Within PBEsol+U, a S-for-C substitution (S<sub>C</sub>) in Ti<sub>2</sub>AlC MAX phase (No. 194) (substituted fraction x = 1/8) is found to have a density of states within about 0.4 eV of the Fermi energy of 0.424 states/eV per atom.